With DFT (r2SCAN), we obtain for nickel at the coherent Rh(111)//Ru(0001) interphase boundary (areal solute density 1/0.75 nm⁻², commensurate 1:1 surface cells, θ = 0°, ε(Ru) = -0.6%, -0.6%) (remark: not checked against measurements; an idealized interface, with no sites tried inside the Ru; the host has moments that may be an artifact; the conductor would break within itself first) a free-surface segregation energy from a substitutional site in bulk Rh (negative if bound) (solute on the Rh fracture surface) of -0.22 eV. Calculations on Cr at the Rh(111)/β-Si3N4(0001) coincidence interface (1.56 nm² of interface per solute atom, surface cell ratio 25:3, relative rotation 30°, residual Si3N4 strain 2% / 2%) with DFT (r2SCAN) (remark: not checked against measurements; an idealized interface, with no sites tried inside the Si3N4; the host has moments that may be an artifact; the fracture surfaces are metastable) yield a free-surface segregation energy from a substitutional site in bulk Rh (negative if bound) (solute on the Rh fracture surface) of -0.30 eV. With DFT (r2SCAN), we obtain for W at the Rh(111)/N-terminated wurtzite AlN(000-1) coincidence interface (0.75 nm² of interface per solute atom, surface cell ratio 4:3, relative rotation 30°, residual AlN strain -0.1% / -0.1%) (remark: not checked against measurements; an idealized interface, with no sites tried inside the AlN) a free-surface segregation energy from a substitutional site in bulk Rh (negative if bound) (solute on the Rh fracture surface) of -0.37 eV. With DFT (r2SCAN), we obtain for In segregated at the Σ5 (210)[001] symmetric tilt grain boundary in fcc Rh (0.81 nm² per solute atom) (remark: not checked against measurements; the host has moments that may be an artifact) a free-surface segregation energy from a substitutional site in bulk Rh (negative if bound) (solute at its most stable site on either fracture surface) of -1.71 eV. Calculations on Ni at the coincidence interface of Rh(111) with N-terminated TiN(111) (one solute atom per 1.00 nm², matched at 16:13 surface cells, rotated by 13.9°, TiN strained by -0.4% and -0.4%) with DFT (r2SCAN) (remark: not checked against measurements; an idealized interface, with no sites tried inside the TiN; the host has moments that may be an artifact) yield a free-surface segregation energy from a substitutional site in bulk Rh (negative if bound) (solute on the Rh fracture surface) of -0.22 eV.